Simulation summary

r²SCAN+U gives KVMo₂O₈ in #15 a mean V spin magnetic moment including the spin polarization it induces of 2 Bohr magnetons. r²SCAN gives TbNi₄Au in #216 a mean Ni spin magnetic moment including the spin polarization it induces of 0.35 Bohr magnetons. r²SCAN+U+rVV10 predicts that Tl₂VCl₆ in #139 has a mean V spin magnetic moment including the spin polarization it induces of 1 Bohr magnetons. r²SCAN predicts that NdFeSi₂ in #63 (remark: With all its spins parallel, the crystal lies 4.0 meV per spin above this order in r2SCAN, which is far less than in the model. So its spins don't follow the model, and none of these values can be relied on) has a mean Fe spin magnetic moment including the spin polarization it induces of 2.05 Bohr magnetons. r²SCAN+U+rVV10 predicts that CsNiCl3 in P63/mmc has a mean Ni spin magnetic moment including the spin polarization it induces of 2 Bohr magnetons. r²SCAN+U predicts that CuCd₂(PO₄)₂ in #2 has a mean Cu spin magnetic moment including the spin polarization it induces of 1 Bohr magnetons. r²SCAN predicts that CsGdW₂O₈ in #164 has a mean Gd spin magnetic moment including the spin polarization it induces of 7 Bohr magnetons. r²SCAN predicts that Hf₂FeGe in #11 has a mean Fe spin magnetic moment including the spin polarization it induces of 1.3 Bohr magnetons. r²SCAN+rVV10 gives Hg3MnS4 in Pmn21 a mean Mn spin magnetic moment including the spin polarization it induces of 5 Bohr magnetons. r²SCAN predicts that AgMgP₂O₇ in #5 has a mean Ag spin magnetic moment including the spin polarization it induces of 1 Bohr magnetons. r²SCAN gives CuMgMn₄O₈ in #1 a mean Cu spin magnetic moment including the spin polarization it induces of 0.90 Bohr magnetons. r²SCAN+U gives SrBiCoRuO₆ in #7 a mean Co spin magnetic moment including the spin polarization it induces of 3 Bohr magnetons and a mean Ru spin magnetic moment including the spin polarization it induces of 3 Bohr magnetons. r²SCAN+U gives Mg(VO)2(PO4)2 in P21/c a mean V spin magnetic moment including the spin polarization it induces of 1 Bohr magnetons. r²SCAN+U predicts that Li2FeSiO4 in Pmn21 has a mean Fe spin magnetic moment including the spin polarization it induces of 4 Bohr magnetons. r²SCAN+U predicts that FrTlNiF₆ in #74 has a mean Ni spin magnetic moment including the spin polarization it induces of 2 Bohr magnetons. r²SCAN predicts that Mg6MnS8 in Fm-3m has a mean Mn spin magnetic moment including the spin polarization it induces of 3 Bohr magnetons. r²SCAN+rVV10 predicts that C₁₂H₁₂CoN₄O₄ in #15 has a mean Co spin magnetic moment including the spin polarization it induces of 3 Bohr magnetons. r²SCAN+U+rVV10 gives CsMnBr₃ in #194 a mean Mn spin magnetic moment including the spin polarization it induces of 5 Bohr magnetons. r²SCAN+U predicts that Li₆Mn₂O₇ in #2 has a mean Mn spin magnetic moment including the spin polarization it induces of 3 Bohr magnetons. r²SCAN+U gives CoVAsO6 in P-31c a mean Co spin magnetic moment including the spin polarization it induces of 3 Bohr magnetons. r²SCAN predicts that CsCr3Se3 in P63/m has a mean Cr spin magnetic moment including the spin polarization it induces of 3.5 Bohr magnetons. r²SCAN+U gives α-NaCuPO₄ a mean Cu spin magnetic moment including the spin polarization it induces of 1 Bohr magnetons. r²SCAN+U gives CuAl₂O₄ in #141 a mean Cu spin magnetic moment including the spin polarization it induces of 1 Bohr magnetons. r²SCAN+U predicts that EuMgGe in #62 has a mean Eu spin magnetic moment including the spin polarization it induces of 6.99 Bohr magnetons. r²SCAN+U predicts that CdVO₃ in #62 has a mean V spin magnetic moment including the spin polarization it induces of 1 Bohr magnetons. r²SCAN+rVV10 gives C₁₀H₁₄Cl₂MnN₂O₂ in #2 a mean Mn spin magnetic moment including the spin polarization it induces of 5 Bohr magnetons. r²SCAN gives CrCoP in #62 a mean Cr spin magnetic moment including the spin polarization it induces of 2.82 Bohr magnetons and a mean Co spin magnetic moment including the spin polarization it induces of 0.38 Bohr magnetons. r²SCAN+U gives LiMnPO₄ in #63 a mean Mn spin magnetic moment including the spin polarization it induces of 5 Bohr magnetons. r²SCAN gives FeOs₂O₈ in #147 a mean Fe spin magnetic moment including the spin polarization it induces of 2 Bohr magnetons. r²SCAN+rVV10 predicts that C₁₂H₁₆Br₂MnN₈ in #15 has a mean Mn spin magnetic moment including the spin polarization it induces of 5 Bohr magnetons. r²SCAN+U gives NiSeO₄ in #15 a mean Ni spin magnetic moment including the spin polarization it induces of 2 Bohr magnetons. r²SCAN+U+rVV10 predicts that K₂CrBr₄ in #123 has a mean Cr spin magnetic moment including the spin polarization it induces of 4 Bohr magnetons.